First-principles data

Crystal & Space group & Theory & Stiffness coefficient c$_{11}$ [GPa] & Stiffness coefficient c$_{12}$ [GPa] & Stiffness coefficient c$_{13}$ [GPa] & Stiffness coefficient c$_{33}$ [GPa] & Stiffness coefficient c$_{44}$ [GPa] & Stiffness coefficient c$_{14}$ [GPa] \\
\hline
K$_7$Nb(SO$_4$)$_6$ & R$\bar{3}$ & r2SCAN & 48.1 & 17.6 & 19.1 & 36.0 & 19.8 & -2.6 \\